Computed values

BeMg3S4 (I-42m) by PBEsol → bulk modulus B0 66 GPa